First-principles data

VWBC (Pm) by r2SCAN (remark: doubtful: the cell and its end members may not have kept one structure) => enthalpy of mixing ΔH_mix from the Amm2 end members VWB2 and VWC2 281.0 meV per atom